DFT results

Compound & Symmetry & System & Theory & Remark & Result \\
\hline
monoclinic PdTeSe & No. 11 & (010) surface, thickness t = 9.8 Å & HSE06 & doubtful: it includes the strain energy of another functional's geometry & surface energy γ 0.57 J/m^2 \\
tetragonal La5CoSn & No. 123 & substitutional Rh impurity at the Co site (RhCo), 1 out of 4 & r²SCAN & - & electronic DOS in a window of about ±0.4 eV centered on the Fermi energy 1.118 states/eV per atom \\
triclinic Ta2Nb4As3P3 & No. 1 & substitutional Zr impurity at the Nb site (ZrNb) (site 3 of 4), 1 out of 16 & PBEsol & doubtful: it relaxed to a cell whose proportions differ from the given one's by over 8% & electronic DOS in a window of about ±0.4 eV centered on the Fermi energy 0.314 states/eV per atom \\
rhombohedral V3Ru4Zn & No. 166 & (11-20) surface, thickness t = 8.4 Å & WC & - & electronic DOS in a window of about ±0.2 eV centered on the Fermi energy 0.798 states/eV per atom \\
BeZn2Te3 & - & slab model of the (100) surface, ≈8-Å-thick layer, film plane {110} in the underlying cubic frame, outermost Te exchanged for O & LDA & - & CBM depth below vacuum 5.34 eV \\
hexagonal Nb2CuZn3 & No. 194 & substitutional Li impurity at the Zn site (LiZn), 1 out of 18 & r²SCAN & - & cell length a 5.026 angstrom; unit cell dimension c 7.918 angstrom; mean dopant-site bond length (CN = 12) 2.693 angstrom; per-atom volume change ΔV/V_0 -0.159 % \\
L12 FePd3 & No. 221 & substitutional Bi impurity at the Fe site (BiFe), 1 out of 8 & MS-PBEl & - & electronic DOS in a window of about ±0.4 eV centered on the Fermi energy 0.789 states/eV per atom; spin polarisation in the vicinity of the Fermi level -38.49 %; net μ_spin per cell 31.83 Bohr magnetons; largest local spin magnetic moment μ_spin 3.504 Bohr magnetons \\
monoclinic MgRuO4 & No. 14 & (001) surface, thickness t = 5.0 Å & MS0 & doubtful: it includes the strain energy of another functional's geometry & surface energy γ 0.89 J/m^2 \\
SrCa4O5 & C2/m & (010) surface, 5.1 Å film & HLE16 & - & CBM depth below vacuum 1.58 eV \\
orthorhombic ZrNbB2 & No. 38 & neutral Nb-on-Zr antisite (NbZr), 28 atoms/cell & HSE06 & - & electronic DOS in a window of about ±0.4 eV centered on the Fermi energy 0.263 states/eV per atom \\
monoclinic NaZn2InS4 & No. 8 & - & PBEsol & - & V/N 22.2 Å^3/atom \\
hexagonal Y3PdIn2Al3 & No. 189 & (10-10) surface, thickness t = 6.2 Å & PBEsol & - & electronic DOS in a window of about ±0.2 eV centered on the Fermi energy 0.965 states/eV per atom \\
orthorhombic RbK2Cl3 & No. 71 & - & PBEsol & - & formation energy -2.00 eV/atom \\
monoclinic Ta2RuSi2 & No. 12 & substitutional As impurity at the Si site (AsSi), 1 out of 12 & MS0 & doubtful: it includes the strain energy of another functional's geometry & substitutional energy 0.72 eV \\
tetragonal V2S & No. 129 & two-dimensional structure, 1-layer slab & vdW-DF2 & - & electronic DOS in a window of about ±0.2 eV centered on the Fermi energy 0.819 states/eV per atom \\
cubic AlB3N4 & No. 215 & substitutional Ga impurity at the B site (GaB), 1 out of 12 & r²SCAN & - & cell length a 3.878 angstrom; mean dopant-site bond length (CN = 4) 1.888 angstrom; per-atom volume change ΔV/V_0 4.344 % \\
tetragonal ScAuAg & No. 129 & - & PET-OMat-S (machine-learned potential) & - & bulk elastic modulus 97 GPa \\
rhombohedral CrMn3Te8 & No. 166 & two-dimensional structure, 1-layer slab & HSE03 & - & magnetic moment 0.95 Bohr magnetons per atom \\
tetragonal Sc4Pd5Ag & No. 123 & (110) surface, thickness t = 7.0 Å & HSE06 & - & electronic DOS in a window of about ±0.2 eV centered on the Fermi energy 0.429 states/eV per atom \\
SrAuAs & P63/mmc & Se substituting for As, 1 in 8 & r²SCAN+rVV10 & - & substitutional energy 0.08 eV \\
monoclinic CrWN2 & No. 8 & neutral N self-interstitial (N_i), 32-site supercell, all Δμ = 0 relative to the elemental phases & SevenNet-l3i5 (machine-learned potential) & - & energy of formation 1.81 eV \\
cubic WAl12 & No. 204 & substitutional Pb impurity at the Al site (PbAl), 1 out of 24 & PBEsol & - & electronic DOS in a window of about ±0.4 eV centered on the Fermi energy 0.314 states/eV per atom \\
tetragonal Mg4YPt2 & No. 136 & (001) surface, thickness t = 11.1 Å & HSE06 & - & computed band-gap energy 0.00 eV \\
LiBa2AgP2 & P-6m2 & (11-20) surface, 11.1 Å film & r²SCAN & - & surface energy γ 0.81 J/m^2 \\